crystal & space group & method & result \\
\hline
P-phase NaNbO3 & - & r2SCAN shifted to the HSE06 gap & refractive index at 589 nm (along a) 2.24; refractive index at 589 nm (along b) 2.18; refractive index at 589 nm (along c) 2.25 \\
Rb2Li2GeO4 & P-1 & r²SCAN & shear modulus 24.0 GPa; Young's modulus 61.8 GPa; Poisson ratio 0.29; density 3.96 g/cm³; hydrostatic bulk modulus 47.0 GPa; universal anisotropy index 1.1 \\